Computed values

compound	system	functional	min. intermol. In-C dist. [Å]
solid In2(C7H8NO)2(Me)4 (C7H8NO has SMILES CC([O-])c1ccccn1)	molecular crystal, space group P2/c, Z = 2 in the primitive cell, hypothetical structure based on the Ga analogue	rev-vdW-DF2	4.39